Simulation summary

Calculations on ZnAg$_{4}$Sc$_{5}$ (P4/mmm) (uniaxial [110] strain of -3%) with PBEsol yield a density of states N(E) averaged over approximately E$_{F}$ ± 0.2 eV of 0.874 states/eV per atom and a stress along the uniaxial loading direction (positive for tension) of -2.727 GPa.